Compound, Space group, Case, Method, Remark, Result
tetragonal RuFe(110) slab, P4/mmm, thickness t = 5.4 Å, DFT (PBEsol), doubtful, density of states within about 0.2 eV of the Fermi energy 2.097 states/eV per atom
monoclinic SnVSSe₃, Cm, "2D form, 1L nanosheet", PBE+D3(BJ), -, density of states within about 0.2 eV of the Fermi energy 0.468 states/eV per atom; spin polarization P close to the Fermi level 55.15 %; largest local magnetic moment (spin contribution) 0.940 μ_B
monoclinic PbGe₅(110) slab, C2/m, thickness t = 8.0 Å, DFT (PBE), -, density of states within about 0.2 eV of the Fermi energy 0.301 states/eV per atom
MnNi4, I4/mmm, "(110) surface, 3.4 Å film", vdW-DF, doubtful, density of states within about 0.2 eV of the Fermi energy 2.051 states/eV per atom
NiAl4, I4/m, "(001) surface, 9.7 Å film", DFT (PBE), -, density of states within about 0.2 eV of the Fermi energy 0.327 states/eV per atom
HfTiN2, P-3m1, "(10-10) surface, 7.9 Å film", RPBE, -, density of states within about 0.2 eV of the Fermi energy 0.389 states/eV per atom
BiCu, P63/mmc, "(11-20) surface, 6.6 Å film", DFT (PBE), doubtful, density of states within about 0.2 eV of the Fermi energy 0.594 states/eV per atom
alpha-Y(101̄0) slab, -, thickness t = 18.7 Å, DFT (PBEsol), -, density of states within about 0.2 eV of the Fermi energy 1.902 states/eV per atom
tetragonal CuNiCoMo(100) slab, I4̄m2, thickness t = 7.2 Å, AM05, -, density of states within about 0.2 eV of the Fermi energy 1.042 states/eV per atom
PaC2, -, "(001) film, about 9 Å thick, with Ge for the outermost C", r2SCAN meta-GGA, doubtful, density of states within about 0.2 eV of the Fermi energy 0.510 states/eV per atom
IrRhZnGe, F-43m, "(110) surface, 4.3 Å film", PW91, -, density of states within about 0.2 eV of the Fermi energy 0.671 states/eV per atom
monoclinic InAg₃(100) slab, C2/m, thickness t = 5.0 Å, r2SCAN meta-GGA, doubtful, density of states within about 0.2 eV of the Fermi energy 0.386 states/eV per atom
tetragonal PdAs₂, I4/mmm, "2D form, 3 ML", DFT-LDA, doubtful, density of states within about 0.2 eV of the Fermi energy 0.409 states/eV per atom
hexagonal RhRu(112̄0) slab, P6̄m2, thickness t = 8.1 Å, DFT (PBEsol), -, density of states within about 0.2 eV of the Fermi energy 1.672 states/eV per atom
orthorhombic HfTi₂CN₂(001) slab, Immm, thickness t = 13.9 Å, DFT (PBE), -, density of states within about 0.2 eV of the Fermi energy 0.405 states/eV per atom
Ga-I(010) slab, -, thickness t = 7.6 Å, DFT (PBEsol), -, density of states within about 0.2 eV of the Fermi energy 0.402 states/eV per atom
fcc Ag(110) slab, -, thickness t = 5.7 Å, DFT (PBE), doubtful, density of states within about 0.2 eV of the Fermi energy 0.306 states/eV per atom
tetragonal ordered Zr₀.₂Ti₀.₈N, I4/mmm, -, DFT-LDA, -, density of states within about 0.2 eV of the Fermi energy 0.397 states/eV per atom
2H-TaS2, P63/mmc, -, WC, -, density of states within about 0.2 eV of the Fermi energy 0.738 states/eV per atom
B2 MgAu, Pm-3m, "(110) surface, 20.8 Å film", PBE+D3, -, density of states within about 0.2 eV of the Fermi energy 0.299 states/eV per atom
orthorhombic Fe₂Ru(001) slab, Fmmm, thickness t = 18.7 Å, DFT (PBE), -, density of states within about 0.2 eV of the Fermi energy 1.190 states/eV per atom; spin polarization P close to the Fermi level 8.13 %; largest local magnetic moment (spin contribution) 2.798 μ_B
AgCuF4, P21/c, "(001) surface, 8.0 Å film", DFT (PBE), -, density of states within about 0.2 eV of the Fermi energy 0.441 states/eV per atom
monoclinic CrTi₃N₄, C2/m, -, r2SCAN meta-GGA, -, density of states within about 0.2 eV of the Fermi energy 0.433 states/eV per atom; spin polarization P close to the Fermi level 0.08 %; largest local magnetic moment (spin contribution) 1.981 μ_B
orthorhombic Pb₄Pt(001) slab, Ccce, thickness t = 6.7 Å, DFT (PBEsol), -, density of states within about 0.2 eV of the Fermi energy 0.593 states/eV per atom
orthorhombic WP₂(010) slab, Cmc2₁, thickness t = 16.8 Å, DFT-LDA, -, density of states within about 0.2 eV of the Fermi energy 0.336 states/eV per atom
rocksalt CdO, -, -, PBE+D3, doubtful, density of states within about 0.2 eV of the Fermi energy 0.048 states/eV per atom
trigonal Si₂CGe, P3m1, -, DFT (PBE), -, density of states within about 0.2 eV of the Fermi energy 0.249 states/eV per atom
trigonal GaCuOS, P3m1, -, PBEsol+D3(BJ), -, density of states within about 0.2 eV of the Fermi energy 0.311 states/eV per atom
orthorhombic PtGe₂, Pnnm, -, DFT (PBEsol), -, density of states within about 0.2 eV of the Fermi energy 0.372 states/eV per atom
trigonal SiWN₂(112̄0) slab, P3m1, thickness t = 7.2 Å, DFT (PBE), -, density of states within about 0.2 eV of the Fermi energy 0.194 states/eV per atom
tetragonal Mo₂Ti₂CN(100) slab, I4̄m2, thickness t = 6.4 Å, r2SCAN meta-GGA, -, density of states within about 0.2 eV of the Fermi energy 0.721 states/eV per atom
1T-PtSe₂, P3̄m1, "2D form, 3 ML", DFT-LDA, -, density of states within about 0.2 eV of the Fermi energy 0.184 states/eV per atom